Simulation summary

Crystal; Case; Functional; Remark; Result
Ir2P (100) (Fm-3m)/Ir3Si (101) (I4/mcm) stack; -; r²SCAN+rVV10; -; "work of separation 4.89 J/m²; shortest distance across 2.45 Å; contact potential 0.12 eV"
NiSi on top of a-Al2O3; -; r2SCAN; "a learned potential made the glass; this method failed a lab check: effective work function on HfO₂"; effective work function 4.419 eV
ZnS (100) (F-43m)/CuCl (100) (F-43m) interface, coincidence cell 2; -; r²SCAN+rVV10; not checked against measurements; "valence offset (film less substrate) -1.85 eV; conduction offset (film less substrate) -0.04 eV"
crystalline Ta on top of a-ZrO2, with 7 O/nm² at the interface; -; r2SCAN; "a learned potential made the glass; this method failed its lab check"; effective work function 3.781 eV
Cu (111) (Fm-3m)/Si (111) (Fd-3m) stack; -; r²SCAN+rVV10; -; shortest distance across 2.31 Å
Pr2O3 (110) (Ia-3)/InGaP2 (112) (P-4m2) [zincblende (110)] stack; -; r²SCAN+rVV10; -; "work of separation 1.47 J/m²; shortest distance across 1.91 Å; interface dipole -2.59 eV"
P63mc AlN(0001)A on P63/mmc MoS2(0001); -; r²SCAN+rVV10 with HSE06 band edges; -; "valence offset (film less substrate) -0.55 eV; conduction offset (film less substrate) 3.65 eV"
ReB2 on F-terminated diamond(111); -; r2SCAN; -; interface energy -1.59 J/m²
Mo (110) in contact with monazite-structured LaPO4 (010); -; r²SCAN+rVV10; -; spacing 1.85 Å
MgS–ZnSe0.9375Te0.0625 heterointerface on GaAs(001); -; HSE06 + SOC; -; "electron barrier from the first layer into the second -0.549 eV; hole barrier from the first layer into the second -1.805 eV; computed first layer's gap 4.534 eV; computed second layer's gap 2.180 eV"
CaO2 (001) (I4/mmm)/Mg2Si (111) (Fm-3m) interface; -; r²SCAN+rVV10 with HSE06 band edges; -; "valence offset (film less substrate) -3.51 eV; conduction offset (film less substrate) 1.07 eV"
SiO2/Si(110):S_Si, interface site, graded model; 1.59 x 10^14 cm^-2; HSE06; "another sort of site lies lower; energies inside the oxide are probably several eV too high; a lone dopant may differ; an idealized interface; this method failed its lab check"; "energy relative to the main interface site (in place of Si, in the interior of Si) 1.49 eV; energy relative to the main interface site (in place of Si, in the first atomic layer of Si) 0.00 eV; energy relative to the main interface site (in place of O, in the interface) -1.95 eV; energy relative to the main interface site (in place of Si, in the interior of SiO2) 7.99 eV"